{"compound": "ordered Ge0.5Sn0.5O", "space_group": "P4mm, no. 99", "system": "under 2 GPa", "method": "PBE+D3", "lowest optical-branch frequency at the BZ center (negative for an imaginary mode) [cm⁻¹]": 93.79}
{"compound": "LiC6", "space_group": "P6/mmm, no. 191", "system": "ε_biax = +3% in the (0001) plane", "method": "WC", "lowest optical-branch frequency at the BZ center (negative for an imaginary mode) [cm⁻¹]": 206.4}
{"compound": "MoSiC2", "space_group": "P63mc, no. 186", "method": "PET-OMat-S (machine-learned potential)", "lowest optical-branch frequency at the BZ center (negative for an imaginary mode) [cm⁻¹]": 71.84}
{"compound": "PbCaZr2O6", "space_group": "I-42m, no. 121", "method": "MACE-MPA-0 (machine-learned potential)", "lowest optical-branch frequency at the BZ center (negative for an imaginary mode) [cm⁻¹]": -131.9}
{"compound": "CuNiP", "space_group": "P-62m, no. 189", "method": "SevenNet-l3i5 (machine-learned potential)", "remark": "doubtful: it relaxed to a cell whose proportions differ from the given one's by over 8%", "lowest optical-branch frequency at the BZ center (negative for an imaginary mode) [cm⁻¹]": -78.76}
{"compound": "InGa3TeSe3", "space_group": "P3m1, no. 156", "method": "PBE+D3(BJ)", "lowest optical-branch frequency at the BZ center (negative for an imaginary mode) [cm⁻¹]": 18.90}
{"compound": "Cs2Ga2Br3F3", "space_group": "R3m, no. 160", "method": "PET-MAD-S 1.6 (machine-learned potential)", "lowest optical-branch frequency at the BZ center (negative for an imaginary mode) [cm⁻¹]": -40.48}
{"compound": "ordered Pd2Ge0.5Si0.5", "space_group": "P-6m2, no. 187", "method": "PET-OMat-S (machine-learned potential)", "lowest optical-branch frequency at the BZ center (negative for an imaginary mode) [cm⁻¹]": -99.16}
{"compound": "Mg2CdFeO4", "space_group": "P4/mmm", "method": "SevenNet-l3i5 (machine-learned potential)", "lowest optical-branch frequency at the BZ center (negative for an imaginary mode) [cm⁻¹]": -294.4}
{"compound": "WS2", "system": "sheet", "method": "rSCAN", "lowest optical-branch frequency at the BZ center (negative for an imaginary mode) [cm⁻¹]": 296.2}
{"compound": "rock-salt lanthanum monoarsenide", "space_group": "Fm-3m, no. 225", "system": "ε_biax = -2.4% in the (001) plane", "method": "CHGNet 0.3.0 (machine-learned potential)", "lowest optical-branch frequency at the BZ center (negative for an imaginary mode) [cm⁻¹]": 67.72}
{"compound": "Ti2RuIrO8", "space_group": "Cmm2, no. 35", "method": "SevenNet-0 (machine-learned potential)", "lowest optical-branch frequency at the BZ center (negative for an imaginary mode) [cm⁻¹]": 81.25}
{"compound": "Ga2AlP3", "space_group": "I-4m2, no. 119", "system": "ε_biax = +0.75% in the (001) plane", "method": "GGA-PBEsol", "lowest optical-branch frequency at the BZ center (negative for an imaginary mode) [cm⁻¹]": 97.60}
{"compound": "ErScAuGa", "space_group": "F-43m, no. 216", "method": "PET-OMat-S (machine-learned potential)", "lowest optical-branch frequency at the BZ center (negative for an imaginary mode) [cm⁻¹]": 36.35}
{"compound": "MgSc2C2", "space_group": "P-6m2, no. 187", "system": "ε_biax = +1% in the (0001) plane", "method": "MACE-MPA-0 (machine-learned potential)", "lowest optical-branch frequency at the BZ center (negative for an imaginary mode) [cm⁻¹]": -72.00}
{"compound": "YSc2InN4", "space_group": "R3m, no. 160", "method": "PET-OMAD-S (machine-learned potential)", "lowest optical-branch frequency at the BZ center (negative for an imaginary mode) [cm⁻¹]": 102.3}